Task: estimate the r2SCAN+U result for kotoite-type Ni3(BO3)2.
Answer: K_0 168 GPa

Task: estimate the GGA-PBE result for antiperovskite Tm3InN.
Answer: formation energy -1.0 eV per atom

Q: What does r2SCAN+rVV10 give for tetragonal LuBiO2Cl2 (P4mm)?
A: The atomic volume is 17 Å^3/atom.

Q: What does GGA-PBE give for SiB2O5 (Pnn2) (no spin)?
A: The atomic volume is 16 Å^3/atom.

Task: estimate the r2SCAN+D3 result for hexagonal EuTe (P63/mmc).
Answer: crystallographic density D_x 5.39 g cm⁻³, energy above the lowest-energy combination of other phases 214 meV/atom and DOS at E_F 0.03 per eV per atom
Experiment gives EuTe (rock salt, Fm-3m) a density of 6.45 g/cm³.

Task: estimate the r²SCAN result for tetragonal CaIr3In4 (P4/mmm).
Answer: formation energy -0.3 eV per atom

Task: estimate the r²SCAN result for triclinic CaTi2O5 (P-1).
Answer: total magnetic moment per atom 0.0 Bohr magnetons per atom

Task: estimate the r2SCAN+rVV10 result for trigonal K4NiPdC4 (P-3m1).
Answer: atomic volume 23 Å^3/atom